DFT results

compound & case & method & remark & result \\
\hline
polar orthorhombic (Pca21) ZrO2 with Al on 6.25% of the cation sites and H on 3.12% of the anion sites & stress-free, single Zr30Al2O62H2 special quasirandom structure, collective polarization reversal through the Pbcm intermediate with oxygen crossing the cation planes & r2SCAN+rVV10 & not checked against measurements & switching barrier 135.3 meV per formula unit; energy of the reversed state relative to the start, with the dopants left in place 35.5 meV per formula unit; spontaneous polarization (half the charge switched along c) 73.4 μC/cm² \\
Y-substituted wurtzite ZnO (cation-site fraction 4.17%) with compensating cation vacancies (cation-site fraction 2.08%) & 0 GPa, one Zn45Y2O48 quasirandom supercell, spatially uniform +P to −P switching through P6_3/mmc & GGA-PBEsol & not checked against measurements; includes an atom's hop to another site & switching barrier 123.5 meV per formula unit; energy of the reversed state relative to the start, with the dopants left in place 2.5 meV per formula unit \\
polar orthorhombic (Pca21) HfO2 with Si on 3.12% of the cation sites and Sn on 3.12% of the cation sites & stress-free, one quasi-random Hf30SiSnO64 cell, uniform polarization reversal with oxygen crossing the cation planes, through Pbcm & r²SCAN & not checked against measurements & switching barrier 192.9 meV per formula unit; energy of the reversed state relative to the start, with the dopants left in place 1.8 meV per formula unit; spontaneous polarization (half the charge switched along c) 76.6 μC/cm² \\
wurtzite ZnO alloyed with Li and Ga at 16.7% and 16.7% of the cation sites, respectively & 0 GPa, one Zn32Li8Ga8O48 quasirandom supercell, spatially uniform +P to −P switching through P6_3/mmc & r²SCAN & not checked against measurements & switching barrier 82.3 meV per formula unit; energy of the reversed state relative to the start, with the dopants left in place 2.9 meV per formula unit; spontaneous polarization (half the charge switched along c) 85.7 μC/cm² \\